rev-vdW-DF2 predicts that *Al(C2H5)3 + *TiBr4 → *Al(C2H5)3Br + *TiBr3 on Al-terminated Al3Ti(110) (remark: the program warned about an electronic state; the saddle is only one stage's, and another may be higher; DFT didn't follow the whole path; a reactant or product has no intact minimum) has a r(Ti···Br) of the scissile bond in the transition structure of 3.30 angstrom, an Al-Br bond length in the transition state (forming bond) of 2.76 angstrom, an absolute value of the transition-state imaginary frequency, frozen slab of 33 cm-1 and a net charge on the adsorbate at the saddle point (Bader partitioning) of -1.76 e.